DFT results

## Na3Li3ZnF8 (R-3m)
DFT (r2SCAN) results
number of 3d electrons per zinc atom in filled states: 10
centre of gravity of the occupied Zn 3d states with respect to the top of the valence band: -2.82 eV
number of 2p electrons per fluorine atom in filled states: 5.8
centre of gravity of the occupied F 2p states with respect to the top of the valence band: -2.12 eV

## Hf2Fe3Ru (P63/mmc)
DFT (r2SCAN) results
number of 5d electrons per hafnium atom in filled states: 3.1
Hf 5d-band center vs. E_F (occupied states): -2.58 eV
number of 3d electrons per iron atom in filled states: 6.7
Fe 3d-band center vs. E_F (occupied states): -2.75 eV
number of 4d electrons per ruthenium atom in filled states: 7.4
Ru 4d-band center vs. E_F (occupied states): -3.02 eV

## FrPt(SO4)2 (P-1)
DFT (r2SCAN) results
number of 5d electrons per platinum atom in filled states: 8.0
centre of gravity of the occupied Pt 5d states with respect to the top of the valence band: -1.99 eV
number of 3p electrons per sulfur atom in filled states: 1.3
centre of gravity of the occupied S 3p states with respect to the top of the valence band: -6.58 eV
number of 2p electrons per oxygen atom in filled states: 4.8
centre of gravity of the occupied O 2p states with respect to the top of the valence band: -3.52 eV

## Fe2HfSnO6 (P1)
r2SCAN+U results
number of 5p electrons per tin atom in filled states: 0.9
centre of gravity of the occupied Sn 5p states with respect to the top of the valence band: -5.82 eV
number of 2p electrons per oxygen atom in filled states: 5.1
centre of gravity of the occupied O 2p states with respect to the top of the valence band: -4.14 eV

## RuOF3 (P212121)
DFT (r2SCAN) results
number of 4d electrons per ruthenium atom in filled states: 5.4
centre of gravity of the occupied Ru 4d states with respect to the top of the valence band: -4.70 eV
number of 2p electrons per oxygen atom in filled states: 4.6
centre of gravity of the occupied O 2p states with respect to the top of the valence band: -4.39 eV
number of 2p electrons per fluorine atom in filled states: 5.5
centre of gravity of the occupied F 2p states with respect to the top of the valence band: -4.04 eV

## HfZrTiNi2Pd2As4 (Pm)
DFT (r2SCAN) results
number of 3d electrons per nickel atom in filled states: 8.9
Ni 3d-band center vs. E_F (occupied states): -2.40 eV
number of 4d electrons per palladium atom in filled states: 9.2
Pd 4d-band center vs. E_F (occupied states): -3.77 eV
number of 4s electrons per arsenic atom in filled states: 1.5
As 4s-band center vs. E_F (occupied states): -12.25 eV

## Nb12Al3Sb (Pmmm)
DFT (r2SCAN) results
number of 4d electrons per niobium atom in filled states: 4.3
Nb 4d-band center vs. E_F (occupied states): -1.83 eV
number of 3p electrons per aluminum atom in filled states: 2.2
Al 3p-band center vs. E_F (occupied states): -2.43 eV
number of 5s electrons per antimony atom in filled states: 1.3
Sb 5s-band center vs. E_F (occupied states): -10.69 eV

## Mo3Rh4 (Immm)
DFT (r2SCAN) results
number of 4d electrons per molybdenum atom in filled states: 5.1
Mo 4d-band center vs. E_F (occupied states): -2.80 eV
number of 4d electrons per rhodium atom in filled states: 8.2
Rh 4d-band center vs. E_F (occupied states): -3.09 eV

## La3SiN (P4/mbm)
r2SCAN+rVV10 results
number of 5d electrons per lanthanum atom in filled states: 1.9
La 5d-band center vs. E_F (occupied states): -2.00 eV
number of 4f electrons per lanthanum atom in filled states: 0.2
La 4f-band center vs. E_F (occupied states): -2.04 eV
number of 3p electrons per silicon atom in filled states: 3.0
Si 3p-band center vs. E_F (occupied states): -1.83 eV

## YbReN3 (C2/c)
DFT (r2SCAN) results
number of 5d electrons per ytterbium atom in filled states: 1.1
centre of gravity of the occupied Yb 5d states with respect to the top of the valence band: -4.62 eV
number of 4f electrons per ytterbium atom in filled states: 13.6
centre of gravity of the occupied Yb 4f states with respect to the top of the valence band: -0.25 eV
number of 5d electrons per rhenium atom in filled states: 4.3
centre of gravity of the occupied Re 5d states with respect to the top of the valence band: -6.12 eV

## Sc2HfRu3Ge3 (Amm2)
DFT (r2SCAN) results
number of 3d electrons per scandium atom in filled states: 1.9
Sc 3d-band center vs. E_F (occupied states): -2.30 eV
number of 5d electrons per hafnium atom in filled states: 3.0
Hf 5d-band center vs. E_F (occupied states): -2.82 eV
number of 4d electrons per ruthenium atom in filled states: 7.4
Ru 4d-band center vs. E_F (occupied states): -2.51 eV

## Na3VOS3 (Pnma)
DFT (r2SCAN) results
number of 3d electrons per vanadium atom in filled states: 3.5
centre of gravity of the occupied V 3d states with respect to the top of the valence band: -2.77 eV
number of 2p electrons per oxygen atom in filled states: 4.8
centre of gravity of the occupied O 2p states with respect to the top of the valence band: -3.47 eV
number of 3p electrons per sulfur atom in filled states: 4.9
centre of gravity of the occupied S 3p states with respect to the top of the valence band: -1.39 eV

## ScNi6In6 (Immm)
DFT (r2SCAN) results
number of 5p electrons per indium atom in filled states: 2.3
In 5p-band center vs. E_F (occupied states): -3.61 eV

## Ra2AcBiO6 (R-3)
DFT (r2SCAN) results
number of 5f electrons per actinium atom in filled states: 0.6
centre of gravity of the occupied Ac 5f states with respect to the top of the valence band: -1.61 eV
number of 2p electrons per oxygen atom in filled states: 5.0
centre of gravity of the occupied O 2p states with respect to the top of the valence band: -1.31 eV

## Pd9CuBi2 (P4/mmm)
DFT (r2SCAN) results
number of 6p electrons per bismuth atom in filled states: 2.9
Bi 6p-band center vs. E_F (occupied states): -4.52 eV

## Bi4SnS7 (P21/m)
r2SCAN+rVV10 results
number of 3p electrons per sulfur atom in filled states: 4.6
centre of gravity of the occupied S 3p states with respect to the top of the valence band: -2.66 eV